r2SCAN+rVV10 predicts that the etch step (*Si)3SiCl + MeOH(g) → (*Si)3Si(OCH3) + HCl(g) (MeOH replacing Cl) on Si(111) surface with each topmost Si atom bonded to one Cl atom (1.15 nm² cell) (remark: its k-points omit Γ, so the gap may be too wide) has a lowest unoccupied eigenvalue of the reacted slab, referenced to the vacuum level, with no gas-phase products present of -4.42 eV.